Computed values

| Crystal | Symmetry | System | Theory | Remark | Result |
|---|---|---|---|---|---|
| 4H-CSi | - | Cr_Si defect, lowest formation energy configuration for each q | DFT-HSE06 | not checked against measurements | relaxation volume for q = -1, EF at the VBM 5.1 Å3; defect relaxation volume in charge state -1 at EF = E_CBM 4.7 Å3; dΔE_f/dε for (001) in-plane biaxial strain (positive in tension), q = -1, εF = 0 at the VBM -141 meV/%; dE_f/dε for uniaxial stress ∥ [100] (ε > 0 in tension, q = -1, EF = E_VBM, min. over orientations) -88 meV/%; maximum strain derivative of the defect formation energy over orientations, uniaxial tension along [100], charge state -1, Fermi level at the VBM -40 meV/% |
| wurtzite AlN | P63mc | C_N-Ge_Al pair, lowest formation energy configuration for each q | DFT-r2SCAN | not checked against measurements | Ω_rel at q = 0 4.2 Å3; rate of change of formation energy with (001) in-plane biaxial tensile strain at charge 0 -70 meV/%; strain derivative of the defect formation energy for uniaxial stress along [100] (tensile strain positive), charge state 0, minimum over defect orientations -26 meV/%; maximum ∂E_form/∂ε over orientations, uniaxial tension along [100] with lateral relaxation, charge state 0 -24 meV/% |
| monoclinic HfO2 | P21/c | F on O's site next to Sn on Hf's site, in its lowest form at each charge | DD-r²SCAN | not checked against measurements | relaxation volume for q = -1, EF at the VBM 14.8 Å3; defect relaxation volume in charge state -1 at EF = E_CBM 13.6 Å3; dΔE_f/dε for (001) in-plane biaxial strain (positive in tension), q = -1, εF = 0 at the VBM -215 meV/%; rate of change of formation energy with axial tensile strain, stress applied along [100] only, charge -1, electron chemical potential at the valence band maximum -128 meV/% |
| ordered Hf0.5Zr0.5O2 | Pc | Si_Hf-H_i pair, atomically ordered alloy, global-minimum geometry for each charge state q | DFT-HSE06 | not checked against measurements | relaxation volume for q = -1, EF at the VBM 7.6 Å3; defect relaxation volume in charge state -1 at EF = E_CBM 5.8 Å3; dΔE_f/dε for (001) in-plane biaxial strain (positive in tension), q = -1, εF = 0 at the VBM -166 meV/%; rate of change of formation energy with axial tensile strain, stress applied along [100] only, charge -1, electron chemical potential at the valence band maximum -31 meV/% |
| cubic diamond (C) | - | Al_C-B_C pair, lowest formation energy configuration for each q | DFT-HSE06 | - | relaxation volume for q = +1, EF at the VBM 10.4 Å3; defect relaxation volume in charge state +1 at EF = E_CBM 11.2 Å3; (dE_f/dε_∥)_min over orientations, (001) biaxial strain, tension positive, q = +1, EF = E_VBM -582 meV/%; largest (most positive) strain derivative of the formation energy among defect orientations, (001) biaxial tension, charge state +1, Fermi level at the valence band maximum -512 meV/%; dE_f/dε for uniaxial stress ∥ [110] (ε > 0 in tension, q = +1, EF = E_VBM, min. over orientations) -358 meV/%; maximum strain derivative of the defect formation energy over orientations, uniaxial tension along [110], charge state +1, Fermi level at the VBM -219 meV/% |
| beta-Ga2O3 | - | Cl_O-N_O pair, lowest formation energy configuration for each q | DD-r²SCAN | not checked against measurements | relaxation volume for q = +1, EF at the VBM 11.9 Å3; defect relaxation volume in charge state +1 at EF = E_CBM 19.1 Å3 |
| beta-N4Si3 | P63/m | P_N-V_N pair, lowest-energy state along the hop path | DFT-PBEsol | a rival form or path lies close; not checked against measurements | relaxation volume for q = +1, EF at the VBM 7.8 Å3; defect relaxation volume in charge state +1 at EF = E_CBM 9.9 Å3 |
| wurtzite GaN | - | H_i-N_i pair, lowest formation energy configuration for each q | DD-r²SCAN | the pair may not be bound; not checked against measurements | relaxation volume for q = +2, EF at the VBM 15.6 Å3; defect relaxation volume in charge state +2 at EF = E_CBM 27.7 Å3; dΔE_f/dε for (001) in-plane biaxial strain (positive in tension), q = +2, εF = 0 at the VBM -403 meV/%; dE_f/dε for uniaxial stress ∥ [100] (ε > 0 in tension, q = +2, EF = E_VBM, min. over orientations) -195 meV/%; maximum strain derivative of the defect formation energy over orientations, uniaxial tension along [100], charge state +2, Fermi level at the VBM -77 meV/% |
| MgO | Fm-3m | Hg on Mg's site, in its lowest form at each charge | DFT-r2SCAN | not checked against measurements | Ω_rel at q = 0 12.4 Å3; rate of change of formation energy with (001) in-plane biaxial tensile strain at charge 0 -179 meV/%; strain coefficient of the formation energy for uniaxial stress along [110], tension positive, charge state q = 0 -85 meV/% |
| HfO4Si | I41/amd | B_i defect, lowest-energy state along the hop path | DFT-HSE06 | not checked against measurements | relaxation volume for q = +3, EF at the VBM 5.3 Å3; defect relaxation volume in charge state +3 at EF = E_CBM 17.2 Å3 |
| hexagonal La2O3 | P-3m1 | Si on La's site next to interstitial O, in its lowest form at each charge | DFT-HSE06 | not checked against measurements | relaxation volume for q = -1, EF at the VBM 9.4 Å3; defect relaxation volume in charge state -1 at EF = E_CBM 8.6 Å3; dΔE_f/dε for (001) in-plane biaxial strain (positive in tension), q = -1, εF = 0 at the VBM 84 meV/%; dE_f/dε for uniaxial stress ∥ [100] (ε > 0 in tension, q = -1, EF = E_VBM, min. over orientations) -14 meV/%; maximum strain derivative of the defect formation energy over orientations, uniaxial tension along [100], charge state -1, Fermi level at the VBM 67 meV/% |
| GaInO4Zn | P2/m | Sn_Ga-V_O pair, ordered cations, ground-state configuration in each charge state | DFT-r2SCAN | the pair may not be bound; not checked against measurements | relaxation volume for q = +3, EF at the VBM 20.8 Å3; defect relaxation volume in charge state +3 at EF = E_CBM 30.3 Å3; dΔE_f/dε for (001) in-plane biaxial strain (positive in tension), q = +3, εF = 0 at the VBM 95 meV/%; rate of change of formation energy with axial tensile strain, stress applied along [100] only, charge +3, electron chemical potential at the valence band maximum -15 meV/% |
| AuAl2 | Fm-3m | O migration by the interstitial mechanism, at the highest saddle for diffusion in three dimensions, O next to 3 Al | DFT-r2SCAN | rough, from a coarse k-mesh | trace of the relaxation volume tensor 9.5 Å3 |
| alpha-Al2O3 | R-3c | Ir on Al's site, in its lowest form at each charge | DFT-HSE06 | not checked against measurements | relaxation volume for q = +2, EF at the VBM 8.0 Å3; defect relaxation volume in charge state +2 at EF = E_CBM 24.4 Å3 |
| zinc blende AsGa | - | As_Ga-V_Ga pair, lowest formation energy configuration for each q | DFT-r2SCAN | - | relaxation volume for q = -1, EF at the VBM -13.6 Å3; defect relaxation volume in charge state -1 at EF = E_CBM -31.3 Å3; (dE_f/dε_∥)_min over orientations, (001) biaxial strain, tension positive, q = -1, EF = E_VBM 70 meV/%; largest (most positive) strain derivative of the formation energy among defect orientations, (001) biaxial tension, charge state -1, Fermi level at the valence band maximum 72 meV/%; dE_f/dε for uniaxial stress ∥ [110] (ε > 0 in tension, q = -1, EF = E_VBM, min. over orientations) 28 meV/%; maximum strain derivative of the defect formation energy over orientations, uniaxial tension along [110], charge state -1, Fermi level at the VBM 41 meV/% |
| Ni2Si | Pnma | Si vacancy | DFT-r2SCAN | - | ΔV_rel, 144-site supercell -5.9 Å3 |
| Al3Ti | I4/mmm | hydrogen trapped by the aluminum vacancy, minimum-energy Al position, H coordination: 2 Ti + 2 Al | DFT-r2SCAN | rough, from a coarse k-mesh | trace of the relaxation volume tensor -3.4 Å3 |
| diamond cubic Si | Fd-3m | C on Si's site next to In on Si's site, in its lowest form at each charge | DD-r²SCAN | - | relaxation volume for q = -1, EF at the VBM -12.6 Å3; defect relaxation volume in charge state -1 at EF = E_CBM -9.9 Å3; dΔE_f/dε for (001) in-plane biaxial strain (positive in tension), q = -1, εF = 0 at the VBM 99 meV/%; dE_f/dε for uniaxial stress ∥ [110] (ε > 0 in tension, q = -1, EF = E_VBM, min. over orientations) 37 meV/%; maximum strain derivative of the defect formation energy over orientations, uniaxial tension along [110], charge state -1, Fermi level at the VBM 55 meV/% |
| α-Ti | P63/mmc | H_i defect, lowest-energy state along the hop path | DFT-r2SCAN | a rival form or path lies close; the same calculation in PBEsol missed its lab check | trace of the relaxation volume tensor 1.6 Å3 |
| face-centered cubic Rh | - | Co_Rh-V_Rh pair, lowest-energy state along the hop path | RPBE | the same calculation in PBEsol missed its lab check | trace of the relaxation volume tensor -6.9 Å3 |
| diamond-cubic Ge | - | Co_Ge defect, lowest formation energy configuration for each q | HSEsol | - | Ω_rel at q = 0 -4.0 Å3; lower bound over defect orientations of the formation energy change per unit tensile biaxial strain in the (001) plane, defect charge 0 -15 meV/%; largest (most positive or least negative) strain derivative of the formation energy among defect orientations, (001) biaxial tension, q = 0 104 meV/%; strain derivative of the defect formation energy for uniaxial stress along [110] (tensile strain positive), charge state 0, minimum over defect orientations -7 meV/%; maximum ∂E_form/∂ε over orientations, uniaxial tension along [110] with lateral relaxation, charge state 0 51 meV/% |
| quartz (O2Si) | P3221 | F_O-P_Si pair, lowest formation energy configuration for each q | DD-r²SCAN | not checked against measurements | Ω_rel at q = 0 19.2 Å3; rate of change of formation energy with (001) in-plane biaxial tensile strain at charge 0 -94 meV/%; strain derivative of the defect formation energy for uniaxial stress along [100] (tensile strain positive), charge state 0, minimum over defect orientations -50 meV/%; maximum ∂E_form/∂ε over orientations, uniaxial tension along [100] with lateral relaxation, charge state 0 -22 meV/% |
| fcc Au | - | substitutional vanadium | RPBE | the same calculation in PBEsol missed its lab check | trace of the relaxation volume tensor -2.3 Å3; rate of change of formation energy with (111) in-plane biaxial tensile strain 10 meV/%; strain derivative of the defect formation energy under uniaxial tension along [100] 1 meV/% |
| monoclinic ZrO2 | P21/c | interstitial Cr, in the lowest form on its migration path | DFT-r2SCAN | a rival form or path lies close; not checked against measurements | relaxation volume for q = +3, EF at the VBM 7.4 Å3; defect relaxation volume in charge state +3 at EF = E_CBM 7.8 Å3 |
| Al2Lu | Fd-3m | Lu_Al–Al_i complex, most stable configuration found | DFT-r2SCAN | - | ΔV_rel, 96-site supercell 40.7 Å3 |
| cubic In2O3 | - | Ge_In-F_i pair, lowest formation energy configuration for each q | DD-r²SCAN | not checked against measurements | Ω_rel at q = 0 -4.7 Å3; lower bound over defect orientations of the formation energy change per unit tensile biaxial strain in the (001) plane, defect charge 0 38 meV/%; largest (most positive or least negative) strain derivative of the formation energy among defect orientations, (001) biaxial tension, q = 0 73 meV/%; strain derivative of the defect formation energy for uniaxial stress along [110] (tensile strain positive), charge state 0, minimum over defect orientations -34 meV/%; maximum ∂E_form/∂ε over orientations, uniaxial tension along [110] with lateral relaxation, charge state 0 64 meV/% |
| fcc Cu | - | Mn_Cu defect | RPBE | the same calculation in PBEsol missed its lab check | trace of the relaxation volume tensor 2.9 Å3; rate of change of formation energy with (111) in-plane biaxial tensile strain -29 meV/%; strain derivative of the defect formation energy under uniaxial tension along [100] -4 meV/% |
| CuAu-type In0.5Ga0.5As | - | Mn_i defect, alloy with ordered site occupancies, in the most stable geometry found along its diffusion pathway | DFT-r2SCAN | not checked against measurements | relaxation volume for q = +2, EF at the VBM 20.1 Å3; defect relaxation volume in charge state +2 at EF = E_CBM 50.9 Å3 |
| Ni3Si | Pm-3m | Cl_i defect | DFT-r2SCAN | a host atom left its site as it relaxed | ΔV_rel, 216-site supercell 24.3 Å3; distance from the point-defect atom to the closest silicon atom 2.03 Å; Bader charge of the Cl defect atom -0.95 e |
| Al | Fm-3m | Au on Al's site at the intrinsic stacking fault on (111) | r²SCAN (VASP) | - | V_rel (far from the fault) 0.6 Å3 |